DFT results

Q: What does MS1 give for BrClIY (space group P$\bar{1}$) (remark: doubtful)?
A: The hole mass (harmonic mean over directions) is 3.411 m_e.